Calculated properties

Crystal & Case & Method & Remark & Total in-plane IR intensity per cell (both components added) [km/mol] \\
\hline
clean Si(111)-2×2 with adatoms & band of the Si-C stretch of CH3 bonded to Si (mixed with the wag of SiH2 bonded to C and Si; one mode per cell) at the reacting site after the step SiH3CH3(g) → SiH2CH3* + H* (at an adatom and the nearest rest atom (bare Si and bare Si)), 1.5 nm² cell & GGA-PBEsol & not checked against measurements; the product may have lower forms; rough, from few k-points & 19 \\
amorphous SiO2 surface carrying 4.1 × 10¹⁴ OH/cm² & band of the umbrella of CH3 bonded to O (2 modes per cell) at the reacting site after the step O-H* + SiPh(OMe)3 → O-SiPh(OMe)2* + MeOH, cell area 1.5 nm² & GGA-PBEsol & not checked against measurements; one small patch, and a learned potential made the glass; the product may have lower forms; rough, from few k-points & 1.9 \\